| compound | space group | case | theory | remark | result |
|---|---|---|---|---|---|
| MoW$_8$Nb$_2$ | C2/m | (001) surface plane, 13.7 Å film | r²SCAN | - | surface formation energy 3.76 J/m2 |
| Pt8Al | I4/mmm | - | PBEsol | - | lowest ω$_{opt}$(Γ) (< 0 if imaginary) 89.90 1/cm |
| PtNb$_4$Ta$_5$ | P4/mmm | (110) surface plane, 9.3 Å film | HSE06 | doubtful: it includes the strain energy of another functional's geometry | surface formation energy 2.42 J/m2 |
| RhKRb$_2$Cl$_6$ | P$\bar{3}$m1 | (11$\bar{2}$0) surface plane, 10.5 Å film | r²SCAN | - | surface formation energy 0.16 J/m2 |